## moissanite-6H (SiC), ε_[11-20] = -0.5%, uniaxial
HSE06@PBE results
calculated smallest direct gap: 4.134 eV
measured: unstrained SiC (3C, F-43m): smallest direct gap = 6.0 eV (298 K)

## Ca2BaPAs (P4mm, tetragonal), under biaxial strain of +0.8% in the (100) plane
r²SCAN results
calculated smallest direct gap: 2.190 eV

## CuAu-ordered GaInP2
SCAN results
calculated smallest direct gap: 1.273 eV
measured: Ga0.5In0.5P (alloy, F-43m): band gap = 1.85 eV (direct)

## Cd2ZnS2Se (Imm2), -1.6% biaxial strain in the (010) plane
HSE06@PBE results
calculated smallest direct gap: 1.729 eV

## TaAlO4 (Cmmm, orthorhombic), pressurized to 3 GPa
GW (G0W0@PBE) results
calculated smallest direct gap: 3.546 eV

## Ca2AsCl (P3m1, trigonal), under biaxial strain of +1.5% in the (0001) plane
HSE06@PBE results
calculated smallest direct gap: 2.456 eV

## AlGa2InSe4 (P3m1, trigonal), +2% biaxial (0001) strain at constant perpendicular cell length
r2SCAN+D4 results
calculated smallest direct gap: 0.965 eV

## HfZrO4 (Pc)
r²SCAN results
calculated smallest direct gap: 4.689 eV

## HfGeO4 (I-4m2, tetragonal)
GGA-PBEsol results
calculated smallest direct gap: 3.356 eV

## LiNa2F3 (P-3m1, trigonal), under biaxial strain of +1% in the (0001) plane
GGA-PBE results
calculated smallest direct gap: 6.489 eV

## CaSrH4 (Pmn21, orthorhombic), cell parameters taken from BaCaH4
GGA-PBE results
calculated smallest direct gap: 3.680 eV

## HfBaO2F2 (R3m, rhombohedral)
GGA-PBE results
calculated smallest direct gap: 4.681 eV